RPBE//rev-vdW-DF2 run on CH3CHOH on Ru(0001) with 5.9 preadsorbed Cl atoms per nm², slab area 1.02 × 10⁻¹⁴ cm² per cell (remark: the same calculation in rev-vdW-DF2 missed its lab check on clean surfaces) finished: formation energy (against CH4(g), H2O(g) and H2(g)) = 2.78 eV, change in adsorption energy from the clean surface (positive if weaker) = 0.31 eV
optB88-vdW//rev-vdW-DF2 run on CH3N(CH3)NH(ads) on Pt(111) (remark: the same calculation in rev-vdW-DF2 missed its lab check) finished: formation energy (against CH4(g), NH3(g) and H2(g)) = 2.11 eV
RPBE//rev-vdW-DF2 run on atomic H adsorbed on Ir(111) precovered with 1.9 hfac per nm², 1.61 nm² cell, hfac: hexafluoroacetylacetonate (remark: the same calculation in rev-vdW-DF2 missed its lab check on clean surfaces) finished: formation energy (against H2(g)) = -0.31 eV
HSE06 run on oxygen interstitial (O_i) in amorphous In-Ga oxide with In:Ga = 1:1, mean over 4 sites with 1 In + 2 Ga around the defect's anion, Fermi level at the conduction band minimum, against ½O2 (remark: a learned potential made the glass; not checked against measurements, and a related check on crystals missed) finished: formation energy (charge -2) = -0.49 eV
optB88-vdW//rev-vdW-DF2 run on atomic boron adsorbed on molybdenum (321) with boron preadsorbed at 16.2 atoms/nm², slab area 1.11 × 10⁻¹⁴ cm² per cell (remark: the same calculation in rev-vdW-DF2 missed its lab check on clean surfaces; the search may have missed a lower arrangement of the layer) finished: formation energy (against BH3(g) and H2(g)) = -0.98 eV, change in adsorption energy from the clean surface (positive if weaker) = 0.19 eV
r2SCAN run on a Si vacancy near the interface of SiO2 on 4H-SiC(11-20), 6.8 Å into the 4H-SiC from interface 1, at a site bonded to 4 C, Fermi level at the VBM of 4H-SiC, against Si (remark: one site in one model; not checked against measurements) finished: formation energy (charge -1) = 8.52 eV, formation energy (charge -2) = 10.63 eV, formation energy (charge -3) = 13.13 eV, formation energy (charge -4) = 16.07 eV
r²SCAN+rVV10//rev-vdW-DF2 run on N(CH3)2 adsorbed on Al-terminated Al3Ti(110) precovered with 11.4 C per nm², 1.4 nm² cell (remark: the same calculation in rev-vdW-DF2 missed its lab check on clean surfaces; the surface itself rearranges; an adsorbed state may be short-lived; may include a further rebuilding of the surface) finished: formation energy (against CH4(g), NH3(g) and H2(g)) = -0.36 eV, change in adsorption energy from the clean surface (positive if weaker) = -1.31 eV
RPBE//rev-vdW-DF2 run on CH2CHCH2 on Si-precovered (11.5 nm⁻²) Ni-terminated δ-Ni2Si(100), b<a<c, slab area 1.05 × 10⁻¹⁴ cm² per cell (remark: the same calculation in rev-vdW-DF2 missed its lab check on clean surfaces; the surface itself rearranges) finished: formation energy (against CH4(g) and H2(g)) = 2.49 eV, change in adsorption energy from the clean surface (positive if weaker) = -0.45 eV